First-principles data

1. Im-3 IrP3(100) on Pnma SrHfO3(101): r²SCAN+rVV10 with HSE06 band edges VBO (IrP3 − SrHfO3) 3.25 eV, CBO (IrP3 − SrHfO3) -1.80 eV
2. PdSi on AlN(10-10): r²SCAN with HSE06 band edges (remark: this method failed its lab check) electron injection barrier 2.55 eV, hole injection barrier 3.05 eV
3. Y2Ti2O7 (100) with a WO3 (001) overlayer: r²SCAN+rVV10 ideal work of separation 0.90 J m⁻², shortest interatomic distance across the interface 2.02 Å, interface dipole 0.77 eV
4. La(111) on La2O3(0001) (A-type sesquioxide structure): r²SCAN+rVV10 (remark: this method failed a lab check: a work of adhesion's change between two substrates) ideal work of separation 1.26 J m⁻², min(W_sep, 2γ_metal) 1.26 J m⁻², Young–Dupré contact angle 61 °
5. Zn2SnO4 (100) [spinel (110)] covered by SiB3 (010): r²SCAN+rVV10 with HSE06 band edges VBO (SiB3 − Zn2SnO4) 1.65 eV, CBO (SiB3 − Zn2SnO4) 1.02 eV
6. R-3m RbTmS2(10-14) on R3m CsGeI3(11-20): r²SCAN+rVV10 with HSE06 band edges (remark: 4f levels left out) VBO (RbTmS2 − CsGeI3) 0.35 eV, CBO (RbTmS2 − CsGeI3) 2.46 eV
7. Sn on CdTe (001): r²SCAN specific interfacial energy 0.50 J m⁻²
8. Cu3Au (111)/ZnTiO3 (10−14) (ilmenite structure): r²SCAN+rVV10 interfacial distance 1.59 Å
9. TmIn3 (100) with a NiSi (001) overlayer: r²SCAN+rVV10 ideal work of separation 2.38 J m⁻², shortest interatomic distance across the interface 2.61 Å, contact potential across the interface 0.87 eV
10. SrZnO2 (001) with a HfTe2 (0001) overlayer: r²SCAN+rVV10 shortest interatomic distance across the interface 2.99 Å, interface dipole -0.06 eV
11. BaSrTi2O6 (110) [perovskite (100)] with a WC (10-10) overlayer: r²SCAN+rVV10 shortest interatomic distance across the interface 2.10 Å, interface dipole 0.18 eV
12. amorphous Zr0.6Zn0.4O1.6 on GaN: dielectric-dependent PBE0 (remark: a learned potential made the glass) calculated insulator bandgap Eg 5.286 eV
13. ZrB2 (10-11) with a TiW (110) [bcc (110)] overlayer: r²SCAN+rVV10 ideal work of separation 4.55 J m⁻², shortest interatomic distance across the interface 2.28 Å, contact potential across the interface 0.52 eV
14. CuBr (110) with a Bi2O2Se (103) overlayer: r²SCAN+rVV10 ideal work of separation 0.54 J m⁻², shortest interatomic distance across the interface 1.86 Å, interface dipole -0.99 eV
15. Mg on Si (110): r²SCAN specific interfacial energy 0.59 J m⁻²
16. Pt3Sn (111)/SiO2 (0001) (quartz structure): r²SCAN+rVV10 (remark: this method failed a lab check: a work of adhesion's change between two substrates) ideal work of separation 0.35 J m⁻², min(W_sep, 2γ_metal) 0.35 J m⁻², Young–Dupré contact angle 143 °